Calculated properties

GGA-PBEsol predicts that a neutral Ga vacancy defect (Vac_{Ga}) (site 1 of 2) in Al₄Ga₄PAs₇ in R3 (32-atom simulation cell, with respect to the elemental phases) has an E_form of 2.68 eV.
GGA-PBEsol gives a neutral Mg antisite on the Sn site (Mg_{Sn}) in Sn₂InMg₇ in I4/mmm (30-atom simulation cell, with respect to the elemental phases) an E_form of 1.57 eV.
r2SCAN+rVV10 gives a neutral Si vacancy defect (Vac_{Si}) in PdCoSi in P4/nmm (24-atom simulation cell, with respect to the elemental phases) an E_form of 2.23 eV.
vdW-DF2 predicts that a neutral S vacancy defect (Vac_{S}) (site 3 of 3) in Cd₂Pb₃S₅ in C2/m (30-atom simulation cell, with respect to the elemental phases) (remark: doubtful: it includes the strain energy of another functional's geometry) has an E_form of 1.85 eV.
HSE gives a neutral O vacancy (site 2 of 2) in YLuSc2O6 in R3 (40-atom cell, from the pure elements) (remark: doubtful: it includes the strain energy of another functional's geometry) an E_form of 6.85 eV.
SG4 gives a neutral Se vacancy (site 1 of 9) in Hf3Ti2Se9Te in P3m1 (45-atom cell, from the pure elements) (remark: doubtful: it includes the strain energy of another functional's geometry) an E_form of 3.42 eV.
LDA predicts that a neutral Sb vacancy defect (Vac_{Sb}) (site 1 of 4) in AlGa₂Sb₃ in Pmm2 (24-atom simulation cell, with respect to the elemental phases) (remark: doubtful: it includes the strain energy of another functional's geometry) has an E_form of 3.38 eV.
GGA-PBEsol predicts that a neutral Co vacancy defect (Vac_{Co}) in Al₄CuNiCo₂ in P4/mmm (32-atom simulation cell, with respect to the elemental phases) has an E_form of 0.97 eV.